Q: What does r2SCAN meta-GGA give for TaRh2B2 (P31)?
A: The atomic volume is 12.2 Å³/atom.

Task: estimate the r²SCAN+U result for GaCrO3 (R32).
Answer: atomic volume 9.7 Å³/atom

Task: estimate the r2SCAN meta-GGA result for CaLuHfN3 (P3112).
Answer: atomic volume 13.1 Å³/atom

Task: estimate the r2SCAN meta-GGA result for ScNiBC (P4/nmm).
Answer: atomic volume 10.6 Å³/atom

Q: What does r2SCAN meta-GGA give for TaAu2 (I4/mmm)?
A: The atomic volume is 17.6 Å³/atom.

Q: What does r2SCAN meta-GGA give for NiZnAl2 (Fm-3m)?
A: The atomic volume is 13.1 Å³/atom.

Q: What does r²SCAN+rVV10 give for RbBiSe2 (P63/mmc)?
A: The atomic volume is 31.7 Å³/atom.

Q: What does BEEF-vdW give for CaLaPd6 (P4/mmm)?
A: The atomic volume is 18.9 Å³/atom.

Q: What does r²SCAN+U give for calcium ferrate(VI) (I41/amd)?
A: The atomic volume is 13.6 Å³/atom.

Task: estimate the r2SCAN meta-GGA result for Co17Ni12 (I-43m).
Answer: atomic volume 10.8 Å³/atom

Q: What does HSEsol give for LiMg7Hg23BS32 (Cm)?
A: The atomic volume is 23.7 Å³/atom.

Q: What does r2SCAN meta-GGA give for Zr3TiGe5 (P63/mcm)?
A: The atomic volume is 18.1 Å³/atom.